Simulation summary

BaAu2SiSe4 (space group I222) by LDA (remark: doubtful: it includes the strain energy of another functional's geometry) -> formation energy -0.68 eV per atom
monoclinic CuV$_2$Te$_4$ (space group C2/m) by r2SCAN -> formation energy -0.40 eV per atom
rhombohedral CsLaTl$_2$I$_6$ (space group R3) by PBEsol -> formation energy -1.32 eV per atom
SnHfSi2O8 (space group Cmmm) by r²SCAN+rVV10 -> formation energy -2.75 eV per atom
tetragonal V$_4$MoC$_4$ (space group I4/m) by HSE06 -> formation energy -0.58 eV per atom
Ni2AuGa (space group Cmmm) by LDA -> formation energy -0.21 eV per atom
trigonal CdSiTeO$_6$ (space group P312) by PBEsol -> formation energy -1.68 eV per atom
AgInSn (space group Ima2) by HSE06 -> formation energy 0.01 eV per atom
hexagonal LaIr (space group P6$_3$/mmc) by MS-PBEl -> formation energy -0.62 eV per atom
hexagonal Ti$_4$CuC$_2$Sb (space group P$\bar{6}$m2) by PBEsol -> formation energy -0.60 eV per atom
tetragonal YPt$_2$Cu (space group I4/mmm) by PET-OMAD-S (machine-learned potential) -> formation energy -0.74 eV per atom
Sr2Cu (space group I4/mmm) by PBEsol -> formation energy 0.06 eV per atom
Rb2SiF2Cl4 (space group C2/m) by PBEsol -> formation energy -2.14 eV per atom
orthorhombic CsKS$_2$ (space group Imm2) by GAM -> formation energy -0.83 eV per atom
PbO2 (space group I41/amd) by r2SCAN -> formation energy -0.89 eV per atom [experiment: PbO2 (tetragonal, P42/mnm): formation enthalpy -277.4 kJ/mol (298 K)]
ScIrAg6 (space group Fm-3m) by PBEsol -> formation energy 0.12 eV per atom